Calculated properties

- Rb2PbS2 (Ibam): HSE12 calculated lowest direct band-gap energy E_dir 2.410 eV